Calculated properties

Within DFT (r2SCAN), zinc-blende SiGe in F-43m is found to have a volume of 21.3 Å³/atom.
trigonal MgCdSe2 in P3m1 was studied in HSE06@PBE, where its calculated smallest direct gap equals 2.113 eV.